Calculated properties

We ran DFT-LDA on MgZn4S4Se (R3m) (-0.75% uniaxial strain along [1-100]) and found that its hole mass (harmonic mean over directions) is 0.393 m_e, its energy relative to the unstrained cell is 0.340 meV/atom and its uniaxial stress, positive in tension is -0.645 GPa.
We ran DFT (PBE) on InAl2N3 (Cm) and found that its hole mass (harmonic mean over directions) is 0.635 m_e.